First-principles data

Pt2InSn (Pmmn) by r2SCAN -> elastic tensor component C11 165 GPa, elastic tensor component C12 91.5 GPa, elastic tensor component C13 133 GPa, elastic tensor component C22 292 GPa, elastic tensor component C23 90.4 GPa, elastic tensor component C33 167 GPa